Simulation summary

Within PBEsol, a 4-atom cobalt cluster on the bare (001) face of β-Mo2N (lowest heaped or upright form) is found to have a shortest Co-Co distance within the cluster of 2.22 Å, a shortest distance to a surface N atom of 1.86 Å, a net Bader charge on the cluster of -0.15 e, a net Hirshfeld spin moment on the cluster of 5.3 μB and an adhesion energy against the free cluster frozen in this shape (positive if bound) of 9.12 eV.
Within optB88-vdW//r2SCAN+rVV10, the reaction O-H* + MoOF4 → O-MoOF3* + HF at a full inhibitor layer of bis(dimethylamino)dimethylsilane (bound by SiMe2(NMe2)2 + H* → SiC4H12N* + C2H7N; 2.1 per nm²) on OH-terminated amorphous SiO2 (4.1 OH nm⁻²) (1.45 nm² cell) (remark: not checked against measurements; one patch of a glass that a learned potential made; the slab has a lower form) is found to have a transition-state energy (relative to the separated reactants) of 0.11 eV, an activation barrier (from the adsorbed state) of 1.17 eV, a shift of the transition-state energy by the inhibitor (inhibited less uninhibited surface, each at its best site) of 0.65 eV, a reaction energy (from the separated reactants to the adsorbed products) of -0.06 eV and a reaction energy (from the separated reactants to the separated products) of 0.10 eV.
Within binary-encounter-Bethe (BEB) theory on Hartree-Fock orbitals with an ωB97M-V threshold, gaseous HfI4 (name: hafnium tetraiodide) (remark: not checked against measurements; Hartree-Fock's electronic state may differ from DFT's) is found to have a peak total electron-impact ionization cross section of 24.2 Å² and an electron energy at the peak of the ionization cross section of 55 eV.
Within scalar-relativistic PBE0, a pair of neutral Sc and Pt atoms in vacuum (lowest electronic state found, relative to the separate atoms) (remark: not checked against measurements; lacks spin-orbit coupling, which matters here) is found to have an interaction energy (1 Å apart) of 141.8 eV, an interaction energy (1.1 Å apart) of 86.23 eV, an interaction energy (1.2 Å apart) of 51.83 eV, an interaction energy (1.3 Å apart) of 30.31 eV, an interaction energy (1.4 Å apart) of 16.71 eV and an interaction energy (1.5 Å apart) of 8.113 eV.